First-principles data

PdAuSn₆ in R3̄, on the lattice of NiAuSn6 by r2SCAN meta-GGA -> theoretical band gap 0.00 eV
pyrite PtN₂, -0.8% biaxial strain in the (001) plane by DFT-LDA -> strain energy Es 3.387 meV per atom, average in-plane stress (tensile positive) -7.663 GPa
Co3N in P6322, +0.8% biaxial strain in the (10-10) plane by r2SCAN meta-GGA (remark: doubtful) -> cell volume per atom 9.6 A^3/atom
C₈H₆S₂ in P2₁/c, +0.75% uniaxial strain along [001] by rVV10 -> electron effective mass m* 2.71 m₀